Task: estimate the r²SCAN result for monoclinic MgNiP2O7 (space group No. 5).
Answer: maximum atom-resolved spin moment 1.732 μB

Q: What does GGA-PBEsol give for tetragonal PrSF (100) (space group No. 129) (film 5.8 angstroms in thickness)?
A: The maximum atom-resolved spin moment is 1.919 μB.

Q: What does r²SCAN give for H6Cu3ZnO6Cl2 (space group P-3m1)?
A: The maximum atom-resolved spin moment is 0.702 μB.

Task: estimate the r²SCAN result for a neutral Sr vacancy in SrHfO3 (space group R-3) (30-atom cell).
Answer: maximum atom-resolved spin moment 0.272 μB

Q: What does TASK give for rhombohedral LiFeHfTiO6 (space group No. 146)?
A: The maximum atom-resolved spin moment is 4.225 μB.

Task: estimate the BEEF-vdW result for BaCu3O4 (space group Cmmm) (remark: doubtful: the moment doesn't fit the electron count, so bands are partly filled on this k-mesh).
Answer: maximum atom-resolved spin moment 0.323 μB

Task: estimate the PBEsol+SOC result for Cs2LiMnH6 (space group P-3m1).
Answer: maximum atom-resolved spin moment 2.053 μB and max. abs. orbital moment on a single atom 0.016 μB

Task: estimate the r2SCAN+D3(BJ) result for monoclinic VB2F8 (space group No. 12).
Answer: maximum atom-resolved spin moment 2.453 μB